We ran PET-MAD-S 1.6 (machine-learned potential) on a 2D sheet of ScTeCl (+2% biaxial strain in its plane) and found that its strain-induced change in total energy is 5.494 meV/atom and its avg. in-plane σ2D (tension > 0) is 0.941 N/m. We ran PBE+U on Re₂Gd₂O₇Br₂ (C2/m) and found that its magnetization M is 1.1 μB per atom.